{"compound": "Ga3NPSb", "space_group": "P3m1", "method": "DFT-PBEsol", "remark": "without LO-TO splitting", "highest optical phonon frequency at Γ [cm⁻¹]": 559}
{"compound": "trigonal Si3C", "space_group": "P-3m1, #164", "system": "+1% axial strain in the [11-20] direction", "method": "hybrid DFT (HSE06)", "remark": "without LO-TO splitting", "highest optical phonon frequency at Γ [cm⁻¹]": 777}